Ge2Nb2O7 [C2/m, #12]; DFT (PBEsol); enthalpy of formation: -2.06 eV/atom
Zn3FeZr2 [P63/mmc, #194]; MACE-MPA-0 (machine-learned potential); enthalpy of formation: -0.22 eV/atom
YPd2Ge2 [P4/nmm]; r²SCAN+rVV10; enthalpy of formation: -0.82 eV/atom
CoFe3Si4 [R3, #146]; MACE-MPA-0 (machine-learned potential); enthalpy of formation: -0.55 eV/atom